Q: What does r²SCAN+rVV10 give for BaGa2Sb2 (space group R-3m)?
A: The ε<sub>2</sub>^inter(3 eV) is 20 and the ε<sub>2</sub>^inter(5 eV) is 8.3.

Q: What does r²SCAN+rVV10 give for AgSc2InTe4 (space group Cmcm)?
A: The ε<sub>2</sub>^inter(0.5 eV) is 1.6, the ε<sub>2</sub>^inter(0.75 eV) is 2.2, the ε<sub>2</sub>^inter(1 eV) is 4.8, the ε<sub>2</sub>^inter(1.25 eV) is 6.2, the ε<sub>2</sub>^inter(1.5 eV) is 6.9 and the ε<sub>2</sub>^inter(2 eV) is 17.

Q: What does r²SCAN give for Ti3TaC2N2 (space group R-3m)?
A: The ε<sub>2</sub>^inter(3 eV) is 6.3 and the ε<sub>2</sub>^inter(5 eV) is 9.8.

Task: estimate the r²SCAN result for tetragonal Y<sub>2</sub>IrGa<sub>8</sub> (space group P4/mmm, tetragonal).
Answer: ε<sub>2</sub>^inter(0.5 eV) 55, ε<sub>2</sub>^inter(0.75 eV) 38, ε<sub>2</sub>^inter(1 eV) 34, ε<sub>2</sub>^inter(1.25 eV) 35, ε<sub>2</sub>^inter(1.5 eV) 35 and ε<sub>2</sub>^inter(2 eV) 24

Q: What does r²SCAN give for tetragonal ScRh<sub>4</sub>ZnGa<sub>2</sub> (space group P4/mmm, tetragonal)?
A: The ε<sub>2</sub>^inter(0.5 eV) is 26, the ε<sub>2</sub>^inter(0.75 eV) is 23, the ε<sub>2</sub>^inter(1 eV) is 25, the ε<sub>2</sub>^inter(1.25 eV) is 24, the ε<sub>2</sub>^inter(1.5 eV) is 22 and the ε<sub>2</sub>^inter(2 eV) is 18.

Task: estimate the r²SCAN result for Mg2Pd9Ag (space group P4/mmm).
Answer: ε<sub>2</sub>^inter(0.5 eV) 116, ε<sub>2</sub>^inter(0.75 eV) 54, ε<sub>2</sub>^inter(1 eV) 31, ε<sub>2</sub>^inter(1.25 eV) 22, ε<sub>2</sub>^inter(1.5 eV) 19 and ε<sub>2</sub>^inter(2 eV) 16

Q: What does r²SCAN give for hexagonal Ca<sub>2</sub>NbIr<sub>3</sub> (space group P6<sub>3</sub>/mmc, hexagonal)?
A: The ε<sub>2</sub>^inter(0.5 eV) is 50, the ε<sub>2</sub>^inter(0.75 eV) is 31, the ε<sub>2</sub>^inter(1 eV) is 33, the ε<sub>2</sub>^inter(1.25 eV) is 35, the ε<sub>2</sub>^inter(1.5 eV) is 27 and the ε<sub>2</sub>^inter(2 eV) is 23.

Task: estimate the r²SCAN result for cubic MgRhAgIn (space group F-43m, cubic).
Answer: ε<sub>2</sub>^inter(3 eV) 8.8 and ε<sub>2</sub>^inter(5 eV) 5.0

Q: What does r²SCAN give for CrMnNiGa (space group F-43m)?
A: The ε<sub>2</sub>^inter(3 eV) is 11 and the ε<sub>2</sub>^inter(5 eV) is 7.4.

Q: What does r²SCAN give for tetragonal MgRh<sub>2</sub>Zn<sub>2</sub> (space group P4/mbm, tetragonal)?
A: The ε<sub>2</sub>^inter(0.5 eV) is 59, the ε<sub>2</sub>^inter(0.75 eV) is 55, the ε<sub>2</sub>^inter(1 eV) is 44, the ε<sub>2</sub>^inter(1.25 eV) is 31, the ε<sub>2</sub>^inter(1.5 eV) is 23 and the ε<sub>2</sub>^inter(2 eV) is 17.

Q: What does r²SCAN give for tetragonal LaPdZnGe<sub>2</sub> (space group I-4m2, tetragonal)?
A: The ε<sub>2</sub>^inter(3 eV) is 15 and the ε<sub>2</sub>^inter(5 eV) is 11.

Task: estimate the r²SCAN result for monoclinic Au<sub>5</sub>Zn (space group C2/m, monoclinic).
Answer: ε<sub>2</sub>^inter(3 eV) 8.4 and ε<sub>2</sub>^inter(5 eV) 4.6

Q: What does r²SCAN+rVV10 give for Ca6IrTe2 (space group P-62m)?
A: The ε<sub>2</sub>^inter(0.5 eV) is 22, the ε<sub>2</sub>^inter(0.75 eV) is 27, the ε<sub>2</sub>^inter(1 eV) is 15, the ε<sub>2</sub>^inter(1.25 eV) is 22, the ε<sub>2</sub>^inter(1.5 eV) is 16 and the ε<sub>2</sub>^inter(2 eV) is 9.0.

Task: estimate the r²SCAN result for rhombohedral ScTiN<sub>2</sub> (space group R-3m, rhombohedral).
Answer: ε<sub>2</sub>^inter(3 eV) 3.4 and ε<sub>2</sub>^inter(5 eV) 6.8

Task: estimate the r²SCAN result for SmScSi (space group I4/mmm).
Answer: ε<sub>2</sub>^inter(0.5 eV) 20, ε<sub>2</sub>^inter(0.75 eV) 19, ε<sub>2</sub>^inter(1 eV) 17, ε<sub>2</sub>^inter(1.25 eV) 17, ε<sub>2</sub>^inter(1.5 eV) 19 and ε<sub>2</sub>^inter(2 eV) 19

Q: What does r²SCAN+rVV10 give for cubic indium bismuthide (space group Fm-3m, cubic)?
A: The ε<sub>2</sub>^inter(3 eV) is 5.9 and the ε<sub>2</sub>^inter(5 eV) is 3.2.

Q: What does r²SCAN give for CaCu2 (space group Imma)?
A: The ε<sub>2</sub>^inter(0.5 eV) is 46, the ε<sub>2</sub>^inter(0.75 eV) is 44, the ε<sub>2</sub>^inter(1 eV) is 25, the ε<sub>2</sub>^inter(1.25 eV) is 21, the ε<sub>2</sub>^inter(1.5 eV) is 20 and the ε<sub>2</sub>^inter(2 eV) is 16.

Task: estimate the r²SCAN result for monoclinic CaLa<sub>2</sub>HfP<sub>4</sub> (space group P2/m, monoclinic).
Answer: ε<sub>2</sub>^inter(0.5 eV) 5.3, ε<sub>2</sub>^inter(0.75 eV) 9.9, ε<sub>2</sub>^inter(1 eV) 12, ε<sub>2</sub>^inter(1.25 eV) 11, ε<sub>2</sub>^inter(1.5 eV) 11 and ε<sub>2</sub>^inter(2 eV) 10

Task: estimate the r²SCAN result for rhombohedral BaSr<sub>3</sub>In<sub>3</sub> (space group R-3m, rhombohedral).
Answer: ε<sub>2</sub>^inter(3 eV) 5.4 and ε<sub>2</sub>^inter(5 eV) 4.0

Task: estimate the r²SCAN result for cubic MgRhIrGe (space group F-43m, cubic).
Answer: ε<sub>2</sub>^inter(3 eV) 13 and ε<sub>2</sub>^inter(5 eV) 7.1

Q: What does r²SCAN give for Ni5Al (space group Cmmm)?
A: The ε<sub>2</sub>^inter(3 eV) is 11 and the ε<sub>2</sub>^inter(5 eV) is 6.1.

Q: What does r²SCAN give for tetragonal ScHf<sub>3</sub>Ni<sub>12</sub> (space group P4/mmm, tetragonal)?
A: The ε<sub>2</sub>^inter(3 eV) is 26 and the ε<sub>2</sub>^inter(5 eV) is 8.2.

Task: estimate the r²SCAN result for tetragonal TiPt<sub>6</sub>Sb (space group P4/mmm, tetragonal).
Answer: ε<sub>2</sub>^inter(0.5 eV) 39, ε<sub>2</sub>^inter(0.75 eV) 29, ε<sub>2</sub>^inter(1 eV) 31, ε<sub>2</sub>^inter(1.25 eV) 31, ε<sub>2</sub>^inter(1.5 eV) 34 and ε<sub>2</sub>^inter(2 eV) 33

Q: What does r²SCAN give for orthorhombic TiNb<sub>3</sub>Al<sub>4</sub> (space group Pmn2<sub>1</sub>, orthorhombic)?
A: The ε<sub>2</sub>^inter(3 eV) is 19 and the ε<sub>2</sub>^inter(5 eV) is 9.9.